Calculations on a Ga atom (neighbours O at 1.81, 1.84, 1.85 and 1.87 Å; nearest metal Ga at 2.76 Å; 4.87 Å from the defect) at an O vacancy (charge +1; the missing O was bonded to 2 Ga; nearest metals Ga at 1.9 Å, Ga at 2.9 Å, Ga at 3.1 Å, Ga at 3.4 Å and Ga at 3.5 Å) in Ga<sub>2</sub>O<sub>3</sub> in the amorphous phase with DFT-r2SCAN (remark: not checked against measurements; a learned potential made the glass; this method's Ga and In couplings were 30 to 70% too small in two measured radicals; the isotropic part lacks core polarization; this form is never the stable one in HSE06) yield a Fermi contact term of the ⁶⁹Ga nucleus of 21.6 MHz, a principal ⁶⁹Ga hyperfine coupling constant of smallest magnitude of 20.1 MHz, an intermediate-magnitude principal component of the gallium-69 hyperfine interaction of 20.9 MHz and a ⁶⁹Ga hyperfine principal value (largest in magnitude) of 23.8 MHz.